According to r2SCAN, an O atom (bonded to 2 In and 2 Zn; 2.54 Å from the defect) at interstitial H (charge +1; as a hydroxyl; nearest metals Zn at 2.5 Å, Zn at 2.5 Å, In at 2.6 Å, Zn at 2.7 Å and Ga at 3.1 Å) in InGaZnO<sub>4</sub> (amorphous) (remark: such values missed their lab check; a learned potential made the glass; includes a lasting rearrangement of the glass) has a NQCC C_Q for ¹⁷O of 1.88 MHz and a quadrupolar asymmetry parameter η<sub>Q</sub> of 0.56.